With TASK, we obtain for H_i near SiO₂/4H-SiC on the polar (0001) and (0001̄) faces (model 3) (4.7 Å into the 4H-SiC from interface 2, the C face, (000-1), of 4H-SiC against SiO2, bonded to 1 C at charge +1, bonded to 3 Si at charge -1) (remark: one site in one model; shallow levels aren't counted) a trap charge state in equilibrium with E_F at E_v of 4H-SiC of 1 e and a most stable charge state when E_F lies at the CBM of 4H-SiC of -1 e.